Simulation summary

We ran DFT (PBEsol) on the band of the C-H stretch of CH bonded to two C and two Mo (the lower in wavenumber of 2 such; one mode per cell) at the reacting site after the step aniline → NHPh* + H* (aniline dissociates at a bond to H) on bare Mo(110) surface (cell area 1.1 nm²) (remark: such values missed their lab check in r2SCAN+rVV10; the product may have lower forms) and found that its wave number (harmonic) is 2763 cm-1.

We ran PBEsol on r2SCAN+rVV10 geometries on a Pca2_1 Hf0.5Zr0.5O2(111) ferroelectric capacitor with Rh(111) electrodes under short-circuit boundary conditions (6 cation planes thick, ordered alloy, fcc Rh strained to fit the film, abrupt single-domain model, polarization counted from cubic fluorite, with 1/2 H added for each outermost cation at its top interface, polarized toward the top interface) (remark: the same calculation in HSE06 missed its lab check) and found that its EC − EF at the interface that the polarisation points away from is 1.80 eV, its Φn (P pointing toward the interface) is 1.88 eV, its hole Schottky barrier height with polarization pointing away from the interface is 2.23 eV and its Φp (P pointing toward the interface) is 2.14 eV.

We ran rev-vdW-DF2 on cyclo[CCH2CH2CHCHCH2CH2CH] on Al/Cu-terminated (101)-oriented theta-CuAl2 and found that its smallest bond length between C of the adsorbate and Al of the surface is 2.00 Å, its smallest bond length between C of the adsorbate and Cu of the surface is 2.22 Å and its max. C-C bond length (adsorbate) is 1.55 Å.

We ran LC-ωPBE-D3(BJ)/SMD//B3LYP-D4 on the aqueous cleavage of the Si-O bond of Si(OSiH3)3-OSiH3 (a cluster model of SiO2) by water (helped by NH3) (3 further explicit waters, etchant at 1 mol/L, associative path) (remark: this method missed its lab check) and found that its effective activation Gibbs energy at 25 °C (maximum rise above the lowest preceding minimum, reactants included) is 67.8 kJ mol⁻¹ and its common logarithm of the transition-state theory (TST) rate per bond per second in 1 molar etchant at 25 °C is 0.9.